1. gas-phase ligand-exchange reaction SiH(OCH3)3 + AlH3 → SiH2(OCH3)2 + AlH2(CH3O): PW6B95-D3(BJ)//ωB97X-D3(BJ) (remark: not checked against measurements; the saddle lies below the separated products) activation enthalpy at 298 K (from separated reactants, singlet path) -48.2 kJ/mol
2. gas-phase oxidative addition MoHCp(CO)2 + CH3CH2I → MoH(C2H5)CpI(CO)2: r2SCAN-D4//ωB97X-D3(BJ) (remark: the same calculation in ωB97M-V missed its lab check on activation energies; backside and radical paths weren't searched) activation enthalpy at 298 K (from separated reactants, singlet path) 6.1 kJ/mol
3. vapor-phase conversion of RuH2(PF3)3 into RuH2(SiH2Cl)Cl(PF3)3 via SiH2Cl2 oxidative addition: PBE0-D3(BJ)//ωB97X-D3(BJ) (remark: the same calculation in ωB97M-V missed its lab check on activation energies) activation enthalpy at 298 K (from separated reactants, singlet path) -34.0 kJ/mol
4. the gas-phase oxidative addition Rh(EtCp) + CH3OH → RhH(CH3O)(EtCp): r2SCAN-D4//ωB97X-D3(BJ) (remark: the same calculation in ωB97M-V missed its lab check on activation energies) activation enthalpy at 298 K (from separated reactants, triplet path) -20.8 kJ/mol
5. gas-phase formation of Nb(SiCl3)Cl4 and SiCl4 from NbCl5 and Si2Cl6 by silylation: PBE0-D3(BJ)//ωB97X-D3(BJ) (remark: not checked against measurements) activation enthalpy at 298 K (from separated reactants, singlet path) 157.0 kJ/mol
6. gas-phase silylation Mo(CH2CHCH2)Cp(CO)2 + SiH2Cl2 → Mo(SiHCl2)Cp(CO)2 + CH3CHCH2: PW6B95-D3(BJ)//ωB97X-D3(BJ) (remark: not checked against measurements; part of the path wasn't followed, so the barrier may be higher) activation enthalpy at 298 K (from separated reactants, singlet path) 88.3 kJ/mol
7. gas-phase protolysis Ru(dmpd)2 + N2H4 → Ru(NH2NH)(dmpd) + Hdmpd, Hdmpd: 2,4-dimethyl-1,3-pentadiene, dmpd: 2,4-dimethylpentadienyl: ωB97M-V//ωB97X-D3(BJ) (remark: this method missed its lab check on activation energies; the saddle lies below the separated products) activation enthalpy at 298 K (from separated reactants, singlet path) 71.2 kJ/mol
8. the gas-phase ligand exchange GaF3 + SiCl4 → GaClF2 + SiCl3F: PW6B95-D3(BJ)//ωB97X-D3(BJ) (remark: not checked against measurements) activation enthalpy at 298 K (from separated reactants, singlet path) -13.6 kJ/mol